{"compound": "K2BiCu3F12", "space_group": "C2/m", "method": "r2SCAN+U", "atomic volume [A^3/atom]": 14.3}